First-principles data

Calculations on Ni(CH2CHCH2)2(ad) → Ni(CH2CHCH2)(CH2CHCH)(ad) + H(ad) on Ni/Si-terminated NiSi(111) precovered with N(CH3)2 at 2.6 × 10¹⁴ cm⁻² (surface cell area 1.16 nm²) with r2SCAN+rVV10//rev-vdW-DF2 (remark: the same calculation in rev-vdW-DF2 missed its lab check on clean surfaces' barriers; the layer rearranges into a higher form than its reference, and a lower one may exist) yield an activation energy (Ea) relative to the adsorbed reactant state of 0.72 eV.